First-principles data

With hybrid DFT (HSE06), we obtain for Au2Se (space group Pn-3m) a calculated band gap of 2.9 eV. Calculations on monoclinic CsGaPu2Cl8 (space group P2/m) with hybrid DFT (HSE06) yield a calculated band gap of 3.1 eV.